First-principles data

RhNaSe2 (space group R-3m) by DFT (LDA) -> harmonic average of the effective mass of holes over crystal directions 1.465 mₑ, Hill shear modulus 30.04 GPa, modulus of elasticity (Hill average) 77.66 GPa, C11 140.4 GPa, C12 49.88 GPa
InCd2AgSe2S2 (space group Fmm2) by PET-OMat-S+D3(BJ) (machine-learned potential) -> K0 53 GPa